tetragonal Ba2TiRuO6 (space group P4/mmm, tetragonal), (001) biaxial strain, ε = -1% by DFT-PBEsol → strain normal to the (001) plane 0.699 %
tetragonal zircon BiVO4, (001) biaxial strain, ε = +2.4% by DFT-PBE → strain normal to the (001) plane -1.366 %